DFT results

Crystal  Space group  System  Functional  Remark  Net spin moment of the cell [μB]
ZnSiO3 (zinc metasilicate)  Cm  neutral Si vacancy (V_Si) (4-fold site), simulation box of 30 atoms  PBEsol  doubtful  4